Computed values

tetragonal FeNiCu2 [I-4m2], lattice parameters set to FePtCu2 values / HSE06 / near-Fermi-level density of states (DOS, window half-width ≈ 0.2 eV): 0.226 states/eV per atom / degree of spin polarisation around EF: 4.13 % / maximum local spin moment: 3.469 μ_B
monoclinic C2CdN2Se2 [P2_1/c] / PBEsol+D3(BJ) (remark: doubtful: it includes the strain energy of another functional's geometry) / formation energy: 0.37 eV atom⁻¹
orthorhombic Mg2MnPN4 [Fmm2] / MS-B86bl / maximum local spin moment: 3.548 μ_B
tetragonal ordered Hf0.5Ti0.5Rh3 [P4/mmm] / PBEsol / V/N: 14.3 Å³/atom
trigonal ordered Mo0.5W0.5ZrS4 [P3m1] / optB86b-vdW / near-Fermi-level density of states (DOS, window half-width ≈ 0.4 eV): 0.237 states/eV per atom
C15 ZrCo2 [Fd-3m], +1.5% biaxial strain in the (001) plane / r2SCAN / lowest q = 0 optical phonon frequency ν_opt (minus sign if imaginary): 109.4 cm-1
tetragonal TaW7 [P4/mmm], (100) plane strained biaxially by +2% / r2SCAN / computed VBM–CBM gap: 0.00 eV
trigonal Na2TiN2 [P-3m1] / r²SCAN+SOC / formation energy: -0.74 eV atom⁻¹
bcc Mo, -2.4% axial strain in the [001] direction / PET-MAD-S 1.6 (machine-learned potential) / E(ε) − E(0): 7.573 meV atom⁻¹ / tension-positive uniaxial stress: -6.488 GPa
hexagonal TiRh3 [P6_3/mmc] / TM (remark: doubtful: it includes the strain energy of another functional's geometry) / formation energy: -0.60 eV atom⁻¹
trigonal V3FeAl2C2 [P3m1], (0001) plane strained biaxially by +2% / PET-OMat-S (machine-learned potential) / V/N: 12.0 Å³/atom
trigonal SbSeBr [P3m1], ordered P3m1 structure with 25% unlike-atom pairs / rev-vdW-DF2 / near-Fermi-level density of states (DOS, window half-width ≈ 0.4 eV): 0.391 states/eV per atom / configurational energy (P63mc ordering taken as zero): 148.3 meV atom⁻¹